Simulation summary

Q: What does r2SCAN+SOC give for TaNb2Mo8 [C2/m] (+1% biaxial strain in the (001) plane)?
A: The average DOS within approximately ±0.4 eV of the Fermi level is 0.498 states/eV per atom.

Task: estimate the r²SCAN result for Zr2Pt2S7Se [Cm] (at 4 GPa).
Answer: V/N 20.1 Å^3/atom

Task: estimate the RS-DDH+SOC result for Li4Pb2S5O [Cm] (on the lattice of Li4Ge2S5O).
Answer: theoretical band gap 1.41 eV

Q: What does LAK give for tetragonal GeSe2 [I-42d]?
A: The direction-averaged hole mass m_h (harmonic mean) is 0.539 m0.

Q: What does rVV10 give for triclinic C20Br14N4 [P-1] (external pressure of 3 GPa)?
A: The theoretical band gap is 1.06 eV.

Task: estimate the PET-OMat-S (machine-learned potential) result for cubic RhCoAl2 [Pm-3m].
Answer: V/N 12.6 Å^3/atom

Q: What does OFR2 give for CoV [Pm-3m] (+1% uniaxial strain along [110], other dimensions held)?
A: The average DOS within approximately ±0.2 eV of the Fermi level is 0.709 states/eV per atom, the Fermi velocity averaged over the Fermi surface is 2.809 10⁵ m/s, the spin polarisation near the Fermi level is 71.62 %, the largest single-site spin moment (m_max) is 1.312 μ_B, the elastic strain energy is 0.968 meV per atom and the uniaxial normal stress (compression negative) is 3.461 GPa.

Q: What does WC give for cubic PbSe2 [Fm-3m]?
A: The average DOS within approximately ±0.2 eV of the Fermi level is 1.360 states/eV per atom and the Fermi velocity averaged over the Fermi surface is 3.765 10⁵ m/s.